Relaxed structures from a DFT study of these cases:
- B on Si's site with added H near the interface of SiO2 on Si(001) (model 2)
- B on Si's site near the interface of SiO2 on Si(001) (model 2)

They can include metastable forms and reference structures, such as a clean host or a free molecule. Learned potentials proposed many of the starting structures, and made any amorphous part.

A periodic cell (BH6O84Si166, charge +1), relaxed in r2SCAN:
257
Lattice="12.1738 0 0 0 12.1738 0 0.0833 -0.0539 29.9199" pbc="T T T"
H 12.122 8.205 0.047
Si 9.035 6.928 0.15
Si 7.01 10.748 0.564
Si 4.118 5.285 0.666
O 7.846 7.926 0.652
Si 0.938 0.406 0.828
O 8.602 5.563 0.907
Si 10.045 3.002 1.085
O 3.978 6.845 1.071
Si 11.148 7.746 1.054
H 3.54 1.244 1.156
Si 4.928 1.774 1.225
Si 0.007 4.078 1.219
O 2.059 11.431 1.155
Si 10.904 11.642 1.253
Si 7.333 8.833 1.943
O 3.024 9.117 1.898
Si 6.158 0.067 2.231
Si 8.741 4.599 2.228
Si 1.145 2.336 2.302
Si 4.759 3.781 2.362
Si 12.061 6.071 2.441
Si 3.583 7.668 2.425
Si 11.001 9.645 2.45
Si 9.933 1.149 2.489
Si 2.532 10.574 2.466
Si 6.756 4.284 3.543
Si 5.618 8.013 3.536
Si 9.053 9.185 3.625
Si 4.371 11.509 3.636
Si 7.948 0.663 3.651
Si 2.979 3.018 3.676
Si 1.816 6.679 3.683
Si 10.291 5.466 3.817
Si 0.647 10.218 3.824
Si 11.663 1.813 3.882
Si 6.162 6.134 4.916
Si 3.704 1.181 4.987
Si 7.337 2.487 5.002
Si 2.418 4.851 5.049
Si 4.976 9.73 5.04
Si 8.522 10.993 5.029
Si 9.672 7.354 5.055
Si 0.074 12.106 5.135
Si 10.998 3.664 5.161
Si 1.255 8.431 5.165
Si 4.32 5.486 6.318
Si 1.923 0.568 6.427
Si 5.52 1.836 6.365
Si 9.145 3.039 6.44
Si 7.896 6.707 6.423
Si 11.54 7.891 6.444
Si 3.135 9.098 6.414
Si 6.747 10.364 6.431
Si 10.368 11.54 6.42
Si 0.648 4.278 6.49
Si 4.923 3.668 7.731
Si 6.14 0.02 7.76
Si 9.778 1.198 7.781
Si 1.288 2.408 7.781
Si 8.547 4.88 7.786
Si 12.186 6.094 7.833
Si 3.723 7.277 7.761
Si 7.331 8.532 7.796
Si 10.984 9.732 7.802
Si 2.525 10.927 7.79
Si 7.965 0.586 9.139
Si 11.628 1.788 9.137
Si 3.111 3.042 9.128
Si 6.734 4.255 9.143
Si 1.881 6.717 9.138
Si 0.669 10.343 9.14
Si 4.339 11.572 9.143
Si 10.369 5.465 9.18
Si 5.513 7.916 9.154
Si 9.167 9.114 9.16
Si 3.723 1.213 10.509
Si 7.345 2.401 10.49
Si 11.002 3.609 10.493
Si 2.5 4.879 10.476
Si 6.159 6.102 10.504
Si 9.796 7.312 10.538
Si 1.282 8.539 10.526
Si 4.923 9.755 10.517
Si 8.58 10.943 10.521
Si 0.075 12.152 10.537
Si 9.176 2.969 11.843
Si 0.67 4.252 11.817
Si 4.334 5.484 11.843
Si 1.923 0.583 11.902
Si 5.54 1.805 11.888
Si 7.972 6.722 11.894
Si 11.63 7.931 11.902
Si 3.098 9.182 11.893
Si 6.75 10.354 11.877
Si 10.419 11.514 11.897
Si 8.577 4.824 13.146
Si 9.777 1.15 13.241
Si 1.332 2.461 13.182
Si 4.972 3.67 13.213
Si 0.061 6.062 13.189
Si 3.751 7.332 13.174
Si 7.413 8.586 13.271
Si 11.043 9.73 13.344
Si 6.096 12.136 13.272
Si 2.483 10.949 13.362
Si 11.681 1.793 14.476
Si 10.371 5.43 14.501
Si 1.919 6.714 14.477
Si 7.923 0.531 14.615
Si 3.168 3.063 14.566
Si 6.807 4.264 14.583
Si 5.561 7.951 14.569
Si 9.211 9.174 14.738
Si 4.325 11.516 14.744
Si 0.657 10.353 14.788
Si 11.09 3.603 15.803
Si 7.443 2.433 15.908
Si 2.702 4.982 15.86
Si 6.492 6.212 15.881
Si 9.525 7.127 15.901
Si 3.717 1.268 15.981
Si 1.223 8.361 16.002
Si 12.211 0.141 16.053
Si 4.923 9.624 16.127
Si 8.562 11.014 16.169
O 7.99 6.677 16.479
Si 0.724 4.461 17.042
Si 4.414 6.188 17.137
Si 5.582 1.966 17.244
Si 9.439 2.609 17.165
Si 11.585 7.267 17.189
Si 10.164 0.292 17.279
Si 3.257 8.345 17.306
Si 1.866 0.866 17.388
Si 6.802 10.045 17.539
O 0.052 5.832 17.661
O 5.255 3.372 18.075
H 2.252 11.904 18.262
O 5.959 0.914 18.413
Si 1.584 2.938 18.587
O 9.212 3.411 18.6
O 11.399 8.019 18.607
B 4.253 3.991 18.705
O 4.527 5.412 18.922
O 2.949 8.624 18.896
O 3.075 3.499 19.093
O 9.983 10.146 19.095
Si 6.032 11.617 19.079
Si 7.313 8.467 19.31
O 6.242 7.213 19.364
O 8.84 7.863 19.379
Si 10.538 11.633 19.426
Si 10.262 8.634 19.549
O 4.558 11.277 19.671
O 0.684 2.934 19.926
O 12.107 11.674 19.881
Si 8.994 3.139 20.179
Si 5.221 6.321 20.231
O 7.076 11.66 20.321
O 7.997 1.892 20.376
Si 2.877 8.316 20.485
H 7.079 9.195 20.574
O 9.683 12.12 20.718
O 3.956 7.122 20.816
O 10.411 2.786 20.854
O 8.282 4.38 20.937
O 1.381 7.95 20.94
O 2.363 12.1 20.867
Si 8.168 0.428 21.042
O 10.909 8.673 21.016
Si 3.696 11.181 21.035
Si 0.78 12.044 21.228
Si 11.968 2.708 21.251
O 3.315 9.634 21.288
O 5.961 5.451 21.372
O 11.7 6.341 21.72
Si 12.138 7.894 21.732
O 0.229 1.266 21.829
Si 7.17 4.573 22.106
O 0.616 10.902 22.327
O 4.603 11.642 22.278
O 12.227 3.822 22.368
H 7.968 0.421 22.492
O 6.523 3.176 22.62
Si 11.848 5.284 22.926
O 12.211 8.576 23.208
O 7.907 5.209 23.418
Si 12.139 10.156 23.591
Si 4.525 -0.044 23.816
O 4.812 1.538 23.785
O 10.499 5.328 23.786
O 0.899 5.828 23.798
O 10.629 10.717 23.78
Si 5.997 2.581 24.052
Si 9.137 4.818 24.448
O 3.044 11.812 24.376
O 9.302 3.206 24.592
O 5.63 11.424 24.74
O 8.125 10.617 24.79
O 7.172 1.824 24.885
O 5.399 3.809 24.891
O 3.099 5.215 24.923
O 5.454 6.399 24.922
O 0.859 10.448 24.915
O 6.192 8.897 24.986
Si 9.643 11.107 25.01
O 9.557 0.56 25.139
Si 1.529 5.426 25.212
Si 8.716 1.927 25.396
Si 4.612 5.104 25.412
Si 6.656 10.385 25.407
Si 2.291 10.941 25.506
O 0.841 4.016 25.664
O 8.979 5.507 25.907
Si 5.901 7.608 25.898
O 3.204 9.682 25.938
O 1.261 6.661 26.224
O 10.247 10.242 26.232
O 2.847 2.482 26.383
O 7.227 7.25 26.746
Si 1.335 2.918 26.758
O 0.385 1.583 26.864
O 2.088 11.79 26.862
O 8.789 2.251 26.976
H 3.555 2.506 27.038
O 4.616 5.092 27.029
O 4.72 7.871 26.967
O 6.642 10.501 27.038
Si 8.147 6.011 27.211
Si 3.633 8.99 27.348
O 11.937 8.509 27.486
Si 1.013 7.443 27.621
Si 11.068 9.895 27.571
Si 0.852 0.244 27.687
O 7.201 4.766 27.661
O 11.966 11.214 27.87
O 5.332 2.873 28.032
O 2.326 8.318 28.022
Si 5.668 4.467 28.073
O 1.269 3.67 28.17
O 5.453 0.267 28.287
O 4.364 10.04 28.354
Si 5.786 10.843 28.401
O 9.248 0.17 28.489
Si 8.852 1.742 28.499
O 9.056 6.536 28.459
O 0.816 6.251 28.721
O 9.948 9.799 28.761
Si 5.819 1.669 29.02
O 1.267 0.736 29.175
O 7.414 1.857 29.22
Si 1.285 4.791 29.312
O 9.842 2.657 29.393
O 5.429 5.109 29.527
Si 9.358 11.116 29.585
O 2.826 4.828 29.839

A periodic cell (BH6O84Si166, charge +1), relaxed in r2SCAN:
257
Lattice="12.1738 0 0 0 12.1738 0 0.0833 -0.0539 29.9199" pbc="T T T"
H 12.126 8.187 0.062
Si 9.053 6.942 0.188
Si 7.02 10.748 0.546
Si 4.106 5.259 0.661
O 7.846 7.932 0.659
Si 0.931 0.409 0.82
O 8.599 5.574 0.928
H 3.526 1.236 1.136
Si 10.053 3.007 1.093
O 3.891 6.812 1.062
Si 11.154 7.752 1.081
O 2.044 11.427 1.149
Si 4.913 1.765 1.22
Si 0.015 4.092 1.221
Si 10.905 11.644 1.258
Si 7.317 8.84 1.938
O 2.992 9.106 1.893
Si 6.148 0.058 2.216
Si 8.732 4.593 2.233
Si 1.132 2.336 2.301
Si 4.74 3.767 2.365
Si 3.547 7.655 2.417
Si 9.922 1.15 2.487
Si 12.049 6.068 2.461
Si 10.992 9.652 2.461
Si 2.514 10.569 2.459
Si 6.738 4.277 3.538
Si 5.592 8.005 3.514
Si 7.93 0.663 3.64
Si 9.034 9.188 3.621
Si 4.356 11.502 3.62
Si 2.96 3.012 3.678
Si 1.795 6.679 3.7
Si 10.273 5.458 3.826
Si 0.634 10.222 3.829
Si 11.649 1.812 3.88
Si 6.134 6.131 4.902
Si 3.683 1.171 4.978
Si 7.313 2.482 4.994
Si 9.644 7.353 5.048
Si 4.945 9.72 5.022
Si 8.495 10.994 5.019
Si 2.394 4.845 5.052
Si 0.052 12.106 5.134
Si 10.973 3.654 5.166
Si 1.227 8.432 5.171
Si 4.295 5.485 6.311
Si 1.902 0.566 6.421
Si 5.495 1.833 6.354
Si 9.113 3.03 6.438
Si 7.863 6.708 6.41
Si 11.505 7.891 6.439
Si 3.109 9.099 6.409
Si 6.712 10.362 6.412
Si 10.336 11.54 6.408
Si 0.62 4.276 6.489
Si 6.105 0.016 7.745
Si 4.892 3.665 7.718
Si 9.74 1.184 7.779
Si 1.259 2.403 7.771
Si 8.51 4.879 7.769
Si 12.148 6.095 7.826
Si 3.691 7.277 7.752
Si 7.289 8.534 7.778
Si 10.941 9.733 7.789
Si 2.493 10.926 7.784
Si 7.921 0.568 9.139
Si 11.595 1.783 9.119
Si 3.08 3.043 9.115
Si 6.701 4.254 9.128
Si 1.843 6.723 9.125
Si 5.477 7.92 9.144
Si 9.115 9.12 9.143
Si 0.624 10.347 9.119
Si 4.308 11.579 9.131
Si 10.324 5.465 9.167
Si 3.685 1.215 10.498
Si 7.311 2.398 10.469
Si 10.965 3.603 10.467
Si 2.459 4.88 10.455
Si 6.117 6.102 10.487
Si 9.738 7.321 10.512
Si 1.228 8.547 10.502
Si 4.883 9.761 10.504
Si 8.525 10.923 10.536
Si 0.028 12.149 10.52
Si 9.146 2.953 11.818
Si 0.626 4.255 11.788
Si 4.29 5.49 11.821
Si 1.875 0.584 11.879
Si 5.511 1.806 11.865
Si 7.924 6.713 11.883
Si 11.563 7.945 11.864
Si 3.04 9.215 11.858
Si 6.684 10.331 11.909
Si 10.37 11.521 11.887
Si 1.277 2.459 13.15
Si 8.561 4.813 13.107
Si 12.151 6.071 13.131
Si 3.653 7.35 13.112
Si 9.731 1.153 13.242
Si 4.932 3.672 13.182
Si 6.06 -0.022 13.271
Si 7.348 8.535 13.307
Si 10.985 9.733 13.317
Si 2.436 10.966 13.354
Si 1.807 6.759 14.399
Si 11.637 1.808 14.468
Si 3.119 3.057 14.512
Si 6.796 4.239 14.527
Si 10.338 5.417 14.481
Si 7.881 0.541 14.63
Si 5.39 7.937 14.605
Si 9.165 9.182 14.738
Si 4.28 11.568 14.732
Si 0.594 10.369 14.763
Si 2.659 5.02 15.703
Si 11.084 3.62 15.814
Si 7.419 2.457 15.92
Si 6.546 6.157 15.853
Si 9.537 7.135 15.87
Si 12.163 0.149 16.032
Si 3.681 1.312 15.98
Si 1.175 8.393 15.977
Si 4.885 9.7 16.131
Si 8.517 11.011 16.184
O 7.993 6.687 16.452
Si 4.379 6.375 16.661
Si 0.756 4.491 17.021
Si 9.42 2.635 17.192
Si 11.569 7.28 17.186
Si 10.129 0.298 17.279
Si 5.54 2.044 17.257
Si 3.224 8.413 17.258
Si 1.819 0.871 17.355
O 0.071 5.857 17.638
Si 6.772 10.012 17.562
O 5.228 3.424 18.09
H 2.214 11.898 18.213
O 5.958 0.926 18.354
Si 1.588 2.933 18.564
O 9.191 3.427 18.63
O 11.326 8.013 18.599
O 2.975 8.511 18.869
B 4.307 3.917 18.972
Si 6.019 11.644 19.05
O 3.067 3.366 19.111
O 9.945 10.153 19.121
O 6.224 7.093 19.423
O 8.793 7.876 19.444
Si 7.23 8.386 19.359
Si 10.512 11.641 19.425
Si 10.22 8.639 19.575
O 4.54 11.326 19.633
O 4.644 5.004 19.71
O 0.569 2.94 19.821
O 12.083 11.67 19.872
Si 8.958 3.195 20.222
O 7.068 11.695 20.286
O 7.956 1.948 20.418
Si 5.277 6.269 20.476
Si 2.907 8.299 20.484
H 6.952 9.169 20.583
O 9.662 0.002 20.699
O 2.347 -0.012 20.814
O 10.37 2.843 20.912
O 4.02 7.199 20.92
O 1.397 7.927 20.915
Si 8.142 0.465 21.035
O 8.275 4.456 20.972
O 10.927 8.679 21.015
Si 3.668 11.226 20.991
Si 11.947 2.741 21.21
O 3.256 9.688 21.212
Si 0.773 12.078 21.199
O 6.153 5.764 21.748
Si 12.166 7.906 21.727
O 0.211 1.298 21.784
O 11.698 6.363 21.77
Si 7.282 4.697 22.246
O 4.57 11.671 22.243
O 0.127 3.849 22.307
O 0.653 10.95 22.319
H 7.939 0.413 22.483
O 6.598 3.29 22.698
Si 11.957 5.287 22.938
O 0.1 8.607 23.191
O 8.12 5.22 23.538
Si 12.199 10.183 23.581
O 1.064 5.814 23.744
Si 4.571 -0.021 23.784
O 4.913 1.55 23.753
O 10.687 10.731 23.787
O 10.703 5.292 23.933
Si 6.08 2.6 24.08
O 3.104 11.873 24.404
Si 9.322 4.79 24.559
O 9.45 3.175 24.672
O 5.682 11.399 24.663
O 8.18 10.629 24.771
O 7.269 1.817 24.866
O 5.556 6.367 24.938
O 0.928 10.469 24.9
O 5.466 3.763 25.001
O 3.191 5.209 24.973
O 6.281 8.88 24.964
Si 9.7 11.093 25.021
O 9.634 0.538 25.204
Si 1.612 5.411 25.194
Si 8.792 1.908 25.43
Si 6.706 10.384 25.367
Si 4.701 5.094 25.459
Si 2.356 10.961 25.503
O 0.924 3.99 25.617
Si 5.999 7.597 25.886
O 3.28 9.696 25.903
O 9.133 5.465 26.021
O 1.28 6.629 26.211
O 10.284 10.192 26.228
O 2.893 2.48 26.488
O 7.33 7.24 26.729
O 0.429 1.562 26.828
Si 1.359 2.914 26.757
O 4.812 7.889 26.944
O 2.133 11.767 26.883
O 8.783 2.238 27.01
O 6.666 10.524 26.999
H 3.595 2.589 27.139
O 4.694 5.13 27.077
Si 8.235 6.013 27.254
Si 3.701 8.99 27.308
O 11.993 8.502 27.495
Si 1.068 7.434 27.602
Si 11.109 9.878 27.571
Si 0.883 0.235 27.675
O 7.271 4.79 27.73
O 11.991 11.21 27.857
O 2.394 8.302 27.966
O 5.396 2.898 28.063
O 1.17 3.684 28.15
Si 5.735 4.492 28.121
O 5.487 0.282 28.273
O 4.403 10.045 28.332
Si 5.818 10.856 28.369
O 9.271 0.155 28.495
Si 8.868 1.726 28.526
O 9.12 6.567 28.502
O 0.883 6.271 28.735
O 9.987 9.787 28.764
Si 5.848 1.67 29.033
O 1.265 0.743 29.17
O 7.442 1.83 29.274
Si 1.297 4.786 29.3
O 9.865 2.647 29.404
O 5.466 5.121 29.578
Si 9.38 11.098 29.584
O 2.86 4.746 29.778

A periodic cell (BH6O84Si166, charge +1), relaxed in r2SCAN:
257
Lattice="12.1738 0 0 0 12.1738 0 0.0833 -0.0539 29.9199" pbc="T T T"
H 12.11 8.192 0.052
Si 9.037 6.939 0.185
Si 7.008 10.75 0.552
Si 4.102 5.27 0.663
O 7.836 7.932 0.663
Si 0.929 0.408 0.823
O 8.588 5.571 0.929
H 3.53 1.236 1.142
Si 10.045 3.004 1.091
O 3.921 6.826 1.066
Si 11.145 7.748 1.073
Si 4.915 1.768 1.222
Si 0.007 4.085 1.214
O 2.045 11.427 1.151
Si 10.899 11.641 1.253
Si 7.315 8.841 1.946
O 2.998 9.106 1.896
Si 6.146 0.06 2.224
Si 8.729 4.589 2.233
Si 1.133 2.334 2.3
Si 4.741 3.771 2.363
Si 3.556 7.657 2.422
Si 9.922 1.146 2.489
Si 12.05 6.065 2.451
Si 10.99 9.648 2.457
Si 2.516 10.568 2.461
Si 6.739 4.268 3.542
Si 5.597 8.002 3.526
Si 7.935 0.652 3.647
Si 9.037 9.18 3.625
Si 4.359 11.496 3.629
Si 2.964 3.004 3.678
Si 1.8 6.669 3.692
Si 10.278 5.451 3.82
Si 0.635 10.214 3.826
Si 11.652 1.804 3.881
Si 6.139 6.121 4.907
Si 3.687 1.164 4.985
Si 7.316 2.47 5
Si 9.649 7.341 5.048
Si 4.955 9.714 5.035
Si 8.504 10.983 5.03
Si 2.399 4.835 5.05
Si 0.059 12.096 5.137
Si 10.98 3.648 5.161
Si 1.235 8.422 5.165
Si 4.301 5.469 6.314
Si 1.908 0.551 6.43
Si 5.501 1.814 6.365
Si 9.124 3.021 6.434
Si 7.871 6.692 6.413
Si 11.518 7.871 6.433
Si 3.116 9.084 6.412
Si 6.727 10.345 6.428
Si 10.351 11.523 6.419
Si 0.629 4.259 6.489
Si 4.9 3.649 7.725
Si 6.116 -0.005 7.762
Si 9.754 1.18 7.775
Si 1.265 2.389 7.78
Si 8.518 4.862 7.773
Si 12.161 6.076 7.823
Si 3.7 7.26 7.754
Si 7.309 8.511 7.793
Si 10.962 9.704 7.793
Si 2.503 10.907 7.793
Si 7.944 0.564 9.135
Si 11.602 1.764 9.13
Si 3.091 3.019 9.124
Si 6.709 4.235 9.136
Si 1.856 6.694 9.128
Si 5.488 7.896 9.149
Si 0.644 10.303 9.132
Si 10.339 5.447 9.161
Si 9.148 9.088 9.155
Si 4.317 11.543 9.15
Si 3.693 1.187 10.507
Si 7.313 2.38 10.481
Si 10.962 3.593 10.472
Si 2.478 4.859 10.465
Si 6.134 6.083 10.496
Si 9.777 7.284 10.534
Si 1.264 8.503 10.529
Si 4.897 9.721 10.529
Si 8.555 10.915 10.51
Si 0.029 12.107 10.513
Si 9.139 2.96 11.832
Si 0.637 4.226 11.782
Si 4.311 5.462 11.836
Si 1.879 0.507 11.863
Si 5.512 1.78 11.885
Si 7.943 6.715 11.883
Si 11.613 7.894 11.903
Si 3.078 9.122 11.915
Si 6.732 10.332 11.873
Si 10.382 11.484 11.896
Si 1.236 2.381 13.093
Si 8.539 4.822 13.132
Si 9.707 1.129 13.221
Si 4.939 3.652 13.203
Si 0.068 6.02 13.188
Si 3.783 7.289 13.218
Si 7.411 8.58 13.273
Si 11.022 9.695 13.34
Si 6.058 12.104 13.263
Si 2.445 10.894 13.359
Si 11.613 1.748 14.441
Si 3.083 2.913 14.433
Si 10.349 5.433 14.467
Si 1.941 6.656 14.509
Si 7.853 0.55 14.618
Si 6.762 4.289 14.582
Si 5.601 7.942 14.608
Si 4.298 11.433 14.726
Si 9.197 9.185 14.751
Si 0.632 10.285 14.794
Si 10.924 3.547 15.738
Si 2.412 4.706 15.728
Si 3.635 1.175 15.914
Si 7.298 2.449 15.915
Si 6.563 6.237 15.927
Si 9.579 7.141 15.902
Si 12.127 0.088 16.013
Si 1.262 8.296 16.042
Si 4.937 9.602 16.171
Si 8.521 11.052 16.161
O 8.075 6.662 16.493
O 3.806 4.809 16.944
Si 0.519 4.293 17.031
Si 9.294 2.628 17.146
Si 5.375 2.129 17.218
Si 11.627 7.202 17.205
Si 10.095 0.337 17.259
Si 1.784 0.747 17.329
Si 3.314 8.252 17.352
Si 4.734 6.21 17.487
O 12.191 5.73 17.649
Si 6.778 10.211 17.586
B 4.071 3.582 17.758
H 2.18 11.768 18.18
O 5.724 1.172 18.5
Si 1.534 2.807 18.522
O 9.132 3.5 18.55
O 3.133 3.29 18.658
O 11.494 7.908 18.652
O 2.994 8.525 18.94
O 10.21 10.147 18.948
O 4.988 5.703 19.037
Si 5.914 11.837 19.063
O 8.918 7.96 19.319
Si 7.491 8.776 19.441
Si 10.539 11.672 19.379
Si 10.376 8.654 19.515
O 4.481 11.328 19.628
O 6.306 7.733 19.811
O 12.087 11.827 19.87
O 0.944 2.933 20.019
Si 9.067 3.22 20.147
O 6.922 11.886 20.328
O 8.092 1.972 20.395
Si 5.387 6.544 20.402
Si 2.913 8.302 20.55
O 10.557 2.828 20.622
H 7.66 9.656 20.608
O 9.585 12.023 20.644
O 2.339 0.001 20.865
Si 8.145 0.49 21.026
O 8.435 4.441 21
O 4.001 7.162 20.982
O 1.413 7.926 20.991
O 10.974 8.749 21
Si 3.657 11.232 21.017
Si 12.049 2.754 21.222
Si 0.763 12.115 21.233
O 3.269 9.691 21.272
O 6.172 5.658 21.506
O 11.653 6.402 21.771
Si 12.159 7.935 21.757
O 0.207 1.317 21.877
Si 7.308 4.674 22.162
O 12.196 3.876 22.343
O 0.601 10.933 22.288
O 4.581 11.678 22.251
H 7.996 0.463 22.481
O 6.617 3.278 22.635
Si 11.892 5.332 22.948
O 12.232 8.622 23.23
O 8.052 5.255 23.492
Si 12.162 10.207 23.584
O 4.902 1.575 23.728
O 1.01 5.84 23.746
Si 4.563 0.004 23.785
O 10.654 10.763 23.781
O 10.631 5.367 23.93
Si 6.073 2.627 24.031
O 3.089 11.899 24.392
Si 9.25 4.838 24.532
O 9.403 3.224 24.647
O 5.66 11.435 24.692
O 8.154 10.659 24.782
O 7.244 1.853 24.854
O 5.452 3.812 24.918
O 3.158 5.229 24.941
O 5.517 6.406 24.917
O 0.9 10.523 24.889
O 6.252 8.909 24.971
Si 9.674 11.13 25.018
O 9.61 0.578 25.179
Si 1.583 5.432 25.186
Si 8.769 1.947 25.414
Si 4.672 5.117 25.42
Si 6.683 10.409 25.382
Si 2.333 10.996 25.494
O 0.89 4.015 25.615
Si 5.953 7.623 25.886
O 3.24 9.722 25.902
O 9.057 5.507 25.993
O 1.268 6.652 26.205
O 10.269 10.234 26.223
O 2.873 2.504 26.421
Si 1.346 2.931 26.741
O 0.407 1.586 26.838
O 7.267 7.259 26.753
O 4.755 7.901 26.932
O 2.119 11.805 26.874
O 8.781 2.261 26.997
O 4.671 5.123 27.038
O 6.65 10.531 27.014
H 3.572 2.544 27.083
Si 8.183 6.03 27.253
Si 3.659 9.012 27.307
O 11.96 8.514 27.48
Si 1.038 7.449 27.598
Si 11.089 9.898 27.564
Si 0.868 0.255 27.678
O 7.238 4.788 27.713
O 11.984 11.221 27.856
O 5.361 2.894 28.047
O 2.354 8.329 27.972
O 1.207 3.694 28.142
Si 5.7 4.488 28.096
O 5.465 0.286 28.279
O 4.376 10.056 28.331
Si 5.796 10.861 28.38
O 9.253 0.169 28.488
Si 8.855 1.741 28.513
O 9.083 6.568 28.497
O 0.854 6.275 28.721
O 9.967 9.802 28.755
Si 5.83 1.678 29.027
O 1.259 0.75 29.173
O 7.425 1.851 29.25
Si 1.284 4.797 29.296
O 9.853 2.653 29.4
O 5.436 5.12 29.55
Si 9.364 11.111 29.579
O 2.835 4.782 29.804
